| Crystal | Case | Method | Remark | Wave number (harmonic) [cm⁻¹] |
|---|---|---|---|---|
| low-cristobalite SiO$_2$(101) (single-silanol coverage: 4.9 nm⁻²) | band of the Ru-C stretch of C bonded to O and Ru (one mode per cell) at the reacting site after the step O-Ru(C5H5)(CO)2* + H2O → O-Ru(OH)(CO)2* + CpH (earlier: RuCpEt(CO)2 binds at O-H and loses Et as C2H6), 1.6 nm² cell | DFT (PBEsol) | such values missed their lab check in r2SCAN+rVV10; the product may have lower forms | 589 |